SCAN+rVV10 gives ZnAgCaSi2 (F222, No. 22) (ordered, space group F222) (remark: doubtful: it includes the strain energy of another functional's geometry) a ΔE relative to the I-4m2 configuration of -1.201 meV atom⁻¹. GGA-PBEsol gives Ag5Y2Si2 (P4/mmm, No. 123) a DOS within ~0.2 eV of E_F of 0.504 states/eV per atom. LDA gives ScPb2TaO6 (I4/m) a computed band-gap energy of 2.27 eV. r2SCAN+rVV10 predicts that Cr2TaHfC4 (P2/m) (remark: not the ground state) has an average volume per atom of 10.4 A^3/atom. GGA-PBEsol gives hexagonal Mn5Ge3 (P6_3/mcm, No. 193) (-2.4% isotropic strain within the (0001) plane) an out-of-plane strain ε_⊥ for the (0001) orientation of 0.920 %. GGA-PBEsol gives Ni3CoPd2Ir2Si4 (Fmm2, No. 42) (ordered, space group Fmm2) a computed band-gap energy of 0.00 eV. PET-OMat-S (machine-learned potential) predicts that MgCoV2 (F-43m, No. 216) (remark: without LO-TO splitting) has a highest optical phonon frequency at Γ of 350 cm-1. optB88-vdW predicts that Ni3Co3Ga2 (Pmmm) has a DOS within ~0.2 eV of E_F of 1.117 states/eV per atom, a DOS spin polarization near E_F of -64.46 % and a maximum site-projected spin moment of 1.377 μ_B.